atomic N adsorbed on Co/Si-terminated CoSi(100) precovered with 9.4 SiCl per nm² (1.17 nm² of surface per periodic cell) was studied in rev-vdW-DF2 (remark: this method missed its lab check on clean surfaces), where its formation energy with NH₃(g) and H₂(g) as reference states equals 1.46 eV and its E_ads − E_ads(clean surface), positive if weaker equals 0.67 eV.
Within GGA-PBEsol, magnesium-doped tetragonal HfO₂ (space group P42/nmc) with Mg on 6.25% of its cation sites and compensating vacancies on 3.12% of its O sites (on a (001) polar-phase template at 0% epitaxial strain, in its own energetically favored orientation, one Hf₃₀Mg₂O₆₂ quasirandom configuration) (remark: not checked against measurements; the tetragonal cell is distorted, and is tetragonal only on average) is found to have a direction-averaged optical permittivity of 4.98.
The band of the scissor of SbH2 bonded to Ge (one mode per cell) at the reacting site after the step SbH3(g) → SbH2* + H* (at the two atoms of one dimer (bare Ge and bare Ge)) on Si(001)-(2×1):H surface (termination intact outside the sites involved) (cell covering 2.4 square nanometres) was studied in rev-vdW-DF2 (remark: not checked against measurements; the product may have lower forms), where its integrated IR absorption intensity per cell, polarised along the surface normal equals 0.1 km/mol.
Ti(HN(CH3)2)(NH2)Cp adsorbed on N/Ti-terminated TiN(100) was studied in rev-vdW-DF2, where its longest C-C bond length in the adsorbate equals 1.43 Å.
Within r2SCAN+rVV10//rev-vdW-DF2, MnP-type RuP (remark: not checked against measurements; has imaginary modes) is found to have a ΔGf at T = 200 °C (harmonic, reference states: solid Ru, black P) of -0.651 eV atom⁻¹, a ΔGf at T = 300 °C (harmonic, reference states: solid Ru, black P) of -0.654 eV atom⁻¹ and a ΔGf at T = 400 °C (harmonic, reference states: solid Ru, black P) of -0.656 eV atom⁻¹.
Within RPBE//rev-vdW-DF2, O2 adsorbed on Ir(111) (remark: the same calculation in rev-vdW-DF2 missed its lab check) is found to have an E_ads (negative if bound) of -0.87 eV and a formation energy with H₂O(g) and H₂(g) as reference states of 3.85 eV.
An O atom (bonded to 4 In; 3.11 Å from the defect) at interstitial H (charge -1; as a hydroxyl; nearest metals Ga at 2.4 Å, In at 2.6 Å, In at 2.7 Å, In at 2.8 Å and In at 3.2 Å) in amorphous In-Ga-Zn oxide (In:Ga:Zn = 4:1:1) was studied in r2SCAN meta-GGA (remark: not checked against measurements; a learned potential made the glass; metals trap two of the electrons, and in HSE06 such forms are almost never as stable as charge +1; includes a lasting rearrangement of the glass; without the cell's charged background, about 0.2 eV higher per unit of positive charge; with the core hole its sign may differ), where its initial-state O 1s core-level binding energy shift relative to the O average in the defect-free film equals -0.32 eV and its O 1s BE shift (initial state only, same atom, defective minus pristine) equals -0.06 eV.
Within RPBE//rev-vdW-DF2, the reaction CH2C* → CH2* + C* on Si-terminated ZrSi2(021) (axes c < a < b) is found to have an activation energy (Ea) relative to the adsorbed reactant state of 1.42 eV.
A vacancy of O in α-quartz SiO2 (space group P3221) (net spin 1 μB at charge +1 and 0 μB at charge 0, in a metastable form at charge 0) was studied in r2SCAN meta-GGA (remark: one charge is never the lowest (negative U); such energies were too low in their lab check), where its photon energy of vertical emission on electron capture at charge +1, if radiative equals 1.04 eV, its vertical electron photoionization energy of the defect in charge state 0 equals 3.99 eV, its vertical emission energy for radiative hole capture at charge state 0 equals 2.62 eV and its vertical optical ionization energy, hole to the valence band, initial charge state +1 equals 5.57 eV.
Within r2SCAN+rVV10, a C atom (bonded to 2 H, N and C, and to Hf of the surface) of intact adsorbed Hf(NEtMe)4 on bare m-HfO₂(1̄11) surface (0.76 nm⁻² coverage) is found to have a shortest C–H bond of 1.10 Å, a max. C-H bond distance of 1.12 Å, a bond distance R(C–N) of 1.47 Å, a bonded C–C distance of 1.53 Å, an adsorbate–surface C–Hf bond length of 2.88 Å and a Δz above the uppermost heavy atom of the adsorbate-free surface of 1.2 Å.
Within r2SCAN+rVV10, the reaction Ge2H5* → GeH* + GeH4(g) (elimination from an adsorbed fragment; the group's GeH3 leaves with one of its own H atoms) at the two atoms of one dimer (Ge-Ge2H5 and Ge-H) on otherwise hydrogen-terminated Si(001) 2x1 surface (cell cross-section 2.36 nm² parallel to the surface) (remark: not checked against measurements; the saddle covers only part of the step) is found to have an activation energy from the start of the reaction path of 1.50 eV, a backward barrier from an intermediate of 0.11 eV and an overall activation energy, largest rise from any state to a later one, with desorption included of 1.66 eV.
the bond scission of adsorbed CH₃C(CH)CHC(CH₂)CH₃ that gives CH₃C(C)CHC(CH₂)CH₃* and H* on ruthenium (0001) was studied in harmonic transition-state theory on optB88-vdW//rev-vdW-DF2 (remark: the same calculation in rev-vdW-DF2 missed its lab check on barriers), where its log10 of the forward rate coefficient in s⁻¹ at 200 °C equals 11.8, its log10 of the forward rate coefficient in s⁻¹ at 300 °C equals 12.1, its log10 of the forward rate coefficient in s⁻¹ at 400 °C equals 12.3 and its 300 °C reverse rate constant per site at unit coverages, log10(k/s⁻¹) equals 7.8.
Within r2SCAN-D4/SMD//B3LYP-D4, the aqueous cleavage of the Ge-O bond of Ge(OH)3-OSiH3 (a cluster model of SiGe's oxide) by HF2⁻ with NH4⁺ (3 extra explicit H2O, [preassociated etchant] = 1 M, associative mechanism) (remark: this method missed its lab check; the change with temperature is unreliable; the vibrations don't confirm a saddle) is found to have a log10 of the Eyring rate constant per bond (s⁻¹) at 80 °C and 1 M preassociated etchant of 7.7.
The F-H pair (Fᵢ–Hᵢ) in bixbyite In₂O₃ (charge 0, C1 symmetry, local vibrational mode: the 2nd highest of 6, a bend or wag of H across its bond to O) was studied in r2SCAN meta-GGA, where its KE(defect H)/KE(mode) equals 0.94, its fractional contribution to the kinetic energy of the mode from one oxygen atom located 0.98 Å from the defect hydrogen equals 0.04 and its tilt of the defect H atom's oscillation direction away from ⟨110⟩ equals 17 °.
Within LAK + Landauer transport, the Σ9 (221)[11̄0] symmetric tilt grain boundary in CsCl-type RuAl doped with interstitial nitrogen (boundary loaded with 1.25 solute atoms per nm²) (remark: the same calculation in r2SCAN missed its lab check on pure metals' clean boundaries; may not be converged) is found to have a solute contribution to the specific grain boundary resistance of 0.124 fΩ m², a specific resistance of 1.02 fΩ m², a 1 − T̄ (T̄ = mean electron transmission probability) of 58.5 % and a G/A (Landauer) of 0.5710 ×10¹⁵ S/m².
gaseous MoOI2 (name: diiodooxomolybdenum) was studied in ωB97X-D3(BJ), where its interatomic distance d(Mo-O) equals 1.636 Å, its central atom–ligand distance d(Mo–I) equals 2.585 Å, its θ_I-Mo-I equals 122 ° and its angle I-Mo-O equals 119 °.
Within r2SCAN molecular dynamics, the recoil ejection of Cu from the surface of bare Cu(110) slab (kick along the outward normal to the Cu atom, which has 11 Cu-Cu bonds to the surface and lies 1.14 Å below the highest atom, 0.72 nm² cell at 0 K, one trajectory after a recoil of 5.978 eV) is found to have a perpendicular kinetic energy E⊥ of Cu at 13.75 fs of 5.42 eV, a perpendicular kinetic energy E⊥ of Cu at 25.12 fs of 4.86 eV, a perpendicular kinetic energy E⊥ of Cu at 39.34 fs of 4.67 eV, a perpendicular kinetic energy E⊥ of Cu at 51.33 fs of 4.56 eV, a perpendicular kinetic energy E⊥ of Cu at 66.21 fs of 3.96 eV and a perpendicular kinetic energy E⊥ of Cu at 82.55 fs of 3.09 eV.
An O atom (neighbours Ga at 1.91 Å (which has 4 O), Zn at 2.00 Å (3 O), In at 2.13 Å (5 O); 2.35 Å from the defect) at an O vacancy holding one H (charge -1; as H on metal; the missing O was bonded to 1 In, 1 Ga and 2 Zn; nearest metals Zn at 1.6 Å, In at 2.0 Å, In at 2.2 Å, Zn at 2.3 Å and Ga at 3.0 Å) in a-In–Ga–Zn–O with cation ratio In:Ga:Zn = 4:2:3 was studied in HSE06 on r2SCAN geometries (remark: such values missed their lab check; a learned potential made the glass; it may ionize in a larger cell; metals trap two of the electrons, and in HSE06 such forms are almost never as stable as charge +1), where its ¹⁷O quadrupole coupling C_Q (eQV_zz/h) equals 5.15 MHz and its quadrupolar asymmetry equals 0.68.
the gas-phase ion-pair formation e⁻ + MoO2(OiPr) → MoO(OiPr)⁺ + O⁻ + e⁻ was studied in B2GP-PLYP-D3(BJ)//ωB97X-D3(BJ) (remark: not checked against measurements), where its Eth (thermochemical, 0 K) equals 12.59 eV.
the surface dissociation step Hf(NH₂)I₂* + * → Hf(NH)I₂* + H* on Hf/N-terminated HfN(100) was studied in r2SCAN+rVV10//rev-vdW-DF2 (remark: this method puts whole depositions too far uphill; the program warned about an electronic state), where its reaction energy at infinite separation of the adsorbed species equals -0.59 eV.
The vacancy-H pair (v_Ga–Hᵢ) in GaN (μ_tot(q = -1) = 1 μB, μ_tot(q = -2) = 0 μB) was studied in r2SCAN meta-GGA (remark: such barriers missed their lab check, and real ones can be far lower), where its height of the crossing point above the initial-state minimum in the configuration coordinate diagram, electron capture at q = -1 equals 0.14 eV, its Marcus barrier height for electron trapping at the defect with charge -1 equals 0.28 eV and its non-radiative hole-capture barrier by Marcus theory, starting from charge state -2 equals 0.43 eV.
Within PBEsol with a finer k-mesh on r2SCAN+rVV10 geometries, a shorted capacitor of wurtzite GaN (0001) between Si-ended CoSi2(111) electrodes (8 cation planes thick, fluorite-type CoSi2 strained to fit the film, abrupt single-domain model) (remark: the same calculation in HSE06 missed its lab check; an electrode reconstructed; a band edge is near the Fermi level in r2SCAN+rVV10, so carriers may spill into the film; in GaN, electron barriers came out too high and hole barriers too low) is found to have an EC − EF at the interface that the polarisation points away from of -0.04 eV, a Schottky barrier for electrons ΦBn (P toward the contact) of 0.80 eV, a hole barrier height for polarization directed away from the interface of 1.93 eV and an EF − EV at the interface that the polarisation points towards of 1.08 eV.
the surface dissociation step CHNH₂* + * → CHNH* + H* on Al/Ni-terminated NiAl(110) was studied in r2SCAN+rVV10//rev-vdW-DF2 (remark: the same calculation in rev-vdW-DF2 missed its lab check), where its activation energy (Ea) relative to the adsorbed reactant state equals 1.07 eV.
loss of neutral NCO from gas-phase Ga(NCO)⁺ to give Ga⁺ was studied in ωB97M-V//ωB97X-D3(BJ) (remark: not checked against measurements), where its E_diss at 0 K equals 0.65 eV.